When orthorhombic Cu3Al (001) deposited on trigonal Ge2Sb2Te5 (0001) is calculated with r²SCAN+rVV10 with HSE06 band edges (remark: this method failed a lab check: a barrier's change between two metals on one substrate), the electron barrier is 0.03 eV and the hole barrier is 0.30 eV.

We ran r²SCAN with HSE06 band edges on a NiBi2/AlGaAs2 (110) Schottky contact (remark: this method failed its lab check) and found that its electron barrier is 0.96 eV and its hole barrier is 0.78 eV.

When Al0.8125Ga0.1875Sb/AlAs0.0625Sb0.9375 on AlAs0.0625Sb0.9375(001) is calculated with HSE06 + SOC, the electron barrier from the first layer into the second is -0.010 eV, the hole barrier from the first layer into the second is 0.125 eV, the calculated first layer's gap is 1.409 eV and the calculated second layer's gap is 1.524 eV.

When WTeS on arsenene is calculated with r²SCAN+rVV10, the binding energy is 14.68 meV/Å², the spacing is 3.506 Å and the interface dipole is 0.09 eV.

When a Hf/AlN (000-1) Schottky contact is calculated with r²SCAN with HSE06 band edges (remark: this method failed its lab check), the electron barrier is 0.02 eV and the hole barrier is 5.59 eV.

We ran r2SCAN on a-Sc0.7Zr0.3O1.65/Si (remark: a learned potential made the glass; this method failed its lab check) and found that its insulator density is 4.135 g/cm³ and its insulator's optical permittivity is 4.194.

We ran r²SCAN+rVV10 on I4/mmm TaNi2(001) on I41/amd Zr9S2(001) and found that its work of separation is 4.41 J/m², its shortest distance across is 2.56 Å and its contact potential is 1.56 eV.

We ran r²SCAN+rVV10 on cubic CoSi (100) grown on cubic GaAs (110) (remark: this method failed a lab check: work of separation) and found that its work of separation is 1.43 J/m².

We ran r²SCAN+rVV10 on P213 CoSi(100) on Fm-3m CaO(100) and found that its shortest distance across is 1.77 Å and its interface dipole is 2.68 eV.

We ran HSE06 + SOC on Cd0.125Mg0.875Se0.875Te0.125/CdS0.125Se0.875 on CdS0.125Se0.875(001) and found that its electron barrier from the first layer into the second is -1.068 eV, its hole barrier from the first layer into the second is -0.258 eV, its calculated first layer's gap is 2.771 eV and its calculated second layer's gap is 1.446 eV.

We ran r²SCAN+rVV10 on the Cu (111)/PbF2 (111) (fluorite structure) interface (remark: this method failed a lab check: a work of adhesion's change between two substrates) and found that its work of separation is 0.65 J/m², its work of adhesion (at most twice the metal's surface energy) is 0.65 J/m² and its contact angle is 130 degrees.

We ran r²SCAN+rVV10 with HSE06 band edges on cubic ScPt3 (110) deposited on orthorhombic Pb3O4 (100) (remark: this method failed a lab check: a barrier's change between two metals on one substrate) and found that its electron barrier is 0.20 eV and its hole barrier is 1.54 eV.

We ran r²SCAN+rVV10 with HSE06 band edges on the hexagonal BaTiSi3O9 (0001)/tetragonal ScPO4 (100) heterojunction and found that its valence offset (film less substrate) is 1.06 eV and its conduction offset (film less substrate) is -0.58 eV.

When the Au (001)/TiO2 (110) (brookite structure) interface is calculated with r²SCAN+rVV10, the spacing is 2.12 Å.

When orthorhombic Hf3AlN (010) deposited on trigonal Se (10-10) is calculated with r²SCAN+rVV10 with HSE06 band edges (remark: this method failed a lab check: a barrier's change between two metals on one substrate), the electron barrier is 0.96 eV and the hole barrier is 0.61 eV.

When Im-3m Fe(100) on F-43m CdTe(100) is calculated with r²SCAN+rVV10 with HSE06 band edges (remark: this method failed a lab check: a barrier's change between two metals on one substrate), the electron barrier is 0.62 eV and the hole barrier is 0.67 eV. Experiment gives Fe on CdTe a Schottky barrier for electrons of 0.78 eV (300 K, n-type; average where reported values spread).